Crystal	Symmetry	Case	Method	Density of states within about 0.2 eV of the Fermi energy [states/eV per atom]	Direction-averaged ω$_p$ [eV]	ab-plane unscreened plasma frequency [eV]	c-axis unscreened plasma energy [eV]	Mean ρ$_0$ × λ over crystal directions [10⁻¹⁶ Ω m²]	ρλ perpendicular to the c-axis [10⁻¹⁶ Ω m²]
Lu$_3$TeS$_2$	P$\bar{3}$m1	on the lattice of La3TeS2	r²SCAN	0.635	3.042	3.108	2.903	23.24	24.78